{"compound": "bare Ru(0001)", "system": "C atom (in C6H6N; bonded to H and 2 C, and to Ru of the surface; C-C 1.43 to 1.44 Å, C-surface Ru 2.17 Å; one of 3 alike) of the adsorbed product of the step aniline → NHPh* + H* (aniline dissociates at a bond to H), coverage 0.99 per nm²", "method": "r²SCAN ΔSCF on r²SCAN+rVV10 geometries", "remark": "not checked against measurements; the product may have lower forms", "core-level C 1s binding-energy shift (relative to C bonded to H and 2 C in gaseous aniline, C-C 1.39 to 1.40 Å, after adding the adsorbate-free surface's work function) [eV]": -0.61, "initial-state part of the C 1s shift (relative to C bonded to H and 2 C in gaseous aniline, C-C 1.39 to 1.40 Å, after adding the adsorbate-free surface's work function) [eV]": 2.01, "final-state (screening) part of the C 1s shift (relative to C bonded to H and 2 C in gaseous aniline, C-C 1.39 to 1.40 Å, after adding the adsorbate-free surface's work function) [eV]": -2.62}
{"compound": "surface-hydroxylated m-ZrO₂(-111) (4.5 OH_br/nm²)", "system": "C atom (bonded to 2 H and 2 C; one of 2 alike) of intact adsorbed butanal, coverage 0.75 per nm²", "method": "r²SCAN ΔSCF on r²SCAN+rVV10 geometries", "remark": "not checked against measurements; a bond of the surface opens", "core-level C 1s binding-energy shift (relative to C bonded to 2 H and 2 C in gaseous butanal, a mean over 2 such atoms) [eV]": -1.33, "initial-state part of the C 1s shift (relative to C bonded to 2 H and 2 C in gaseous butanal, a mean over 2 such atoms) [eV]": -0.19, "final-state (screening) part of the C 1s shift (relative to C bonded to 2 H and 2 C in gaseous butanal, a mean over 2 such atoms) [eV]": -1.14}
{"compound": "sapphire (aluminum(III) oxide)", "system": "nearest-neighbor Zr_Al–C_O pair, charge +1, atom: C with 1 O at 1.71 Å, 3 Al at 1.97 to 2.03 Å and 1 Zr at 2.16 Å, part of the defect", "method": "r²SCAN ΔSCF", "remark": "such values missed their lab check; less sure, as charge may have moved towards the hole", "C 1s BE shift referenced to the carbon-on-aluminum defect with charge +1 [eV]": -8.42, "final-state relaxation contribution to the C 1s BE shift (reference: C on the Al sublattice at charge +1) [eV]": -0.76}
{"compound": "AlN (10-10) face with all top aluminum sites singly occupied by OH and all top nitrogen sites singly occupied by hydrogen", "system": "C atom (bonded to 3 H and N; one of 8 alike) of intact adsorbed Hf(NMe2)4, coverage 1.08 per nm²", "method": "r²SCAN ΔSCF on r²SCAN+rVV10 geometries", "remark": "not checked against measurements; the surface is metastable, as it has a lower form; at best metastable, as a reacted form is lower", "carbon 1s core-electron binding-energy shift relative to C bonded to 3 H and N in gaseous Hf(NMe2)4, averaged over 8 such atoms [eV]": -0.96, "ground-state (initial-state) contribution to the C 1s binding-energy shift relative to C bonded to 3 H and N in gaseous Hf(NMe2)4, averaged over 8 such atoms [eV]": -0.08, "screening contribution to the C 1s CLS relative to gas-phase TDMAHf (C bonded to 3 H and N, averaged over 8 such atoms) [eV]": -0.88}
{"compound": "Ti₃AlC(001)/m-HfO₂(001)/Ti₃AlC(001) stack", "system": "C atom (bonded to 5 Ti at 2.02 to 2.12 Å and 1 La at 2.60 Å; bonded to the added La; 2.1 Å into the electrode from the electrode's outer plane) at La on Ti's site (0.5 Å outside the electrode's outer plane) in a stack", "method": "r²SCAN ΔSCF", "remark": "atoms' shifts narrowly missed their lab check; one small model of the interface; atoms move off their sites; the stack's own moments are left out", "C 1s binding energy shift with respect to the same atom without the defect [eV]": -0.16}
{"compound": "bare β-Si3N4(0001)", "system": "C atom (in C2H8NSi; bonded to 3 H and N; one of 2 alike) of reacted SiH3(NMe2) (split into C2H8NSi (on N and Si) and H (on Si)), coverage 0.67 per nm²", "method": "r²SCAN ΔSCF on r²SCAN+rVV10 geometries", "remark": "not checked against measurements; the surface is metastable, as it has a lower form; other products may be lower", "core-level C 1s binding-energy shift (relative to C bonded to 3 H and N in gaseous SiH3(NMe2)) [eV]": 0.26, "initial-state part of the C 1s shift (relative to C bonded to 3 H and N in gaseous SiH3(NMe2)) [eV]": 1.60, "final-state (screening) part of the C 1s shift (relative to C bonded to 3 H and N in gaseous SiH3(NMe2)) [eV]": -1.34}
{"compound": "uncovered, distorted (100) face of TaN in its cubic phase", "system": "C atom (bonded to 3 H and C; one of 2 alike) of intact adsorbed AlMe2(OiPr), coverage 0.65 per nm²", "method": "RPBE ΔSCF on r²SCAN+rVV10 geometries", "remark": "not checked against measurements; the thin slab distorts; the surface is metastable, as it has a lower form; the slab is probably too thin, so it may be 0.4 eV off; the hole is probably overscreened in this small cell", "core-level C 1s binding-energy shift (relative to C bonded to 3 H and C in gaseous AlMe2(OiPr), after adding the adsorbate-free surface's work function) [eV]": -1.18}
{"compound": "bare Rh(111) surface", "system": "C atom (bonded to 2 H, N and C; one of 2 alike) of intact adsorbed HNEt2, coverage 1.01 per nm²", "method": "r²SCAN ΔSCF on r²SCAN+rVV10 geometries", "remark": "not checked against measurements", "core-level C 1s binding-energy shift (relative to C bonded to 2 H, N and C in gaseous HNEt2, after adding the adsorbate-free surface's work function) [eV]": -0.54, "initial-state part of the C 1s shift (relative to C bonded to 2 H, N and C in gaseous HNEt2, after adding the adsorbate-free surface's work function) [eV]": 1.85, "final-state (screening) part of the C 1s shift (relative to C bonded to 2 H, N and C in gaseous HNEt2, after adding the adsorbate-free surface's work function) [eV]": -2.39}